DFT results

Q: What does PBEsol give for a (1 0 3) slab of BaLaPd₄GeSi₃ (P2₁/m)?
A: The surface energy γ is 1.04 J/m^2.

Task: estimate the r2SCAN+rVV10 result for a (1 0 -1) slab of Sr₈Zn₄Ta₃SbO₂₀F₄ (P1).
Answer: surface energy γ 1.21 J/m^2

Task: estimate the r²SCAN result for the (115) surface of Ti3Ta2Re4Pd (P4/mmm).
Answer: surface energy γ 2.94 J/m^2

Task: estimate the r²SCAN result for a (3 1 0) slab of MnCo (Pm-3m).
Answer: surface energy γ 2.33 J/m^2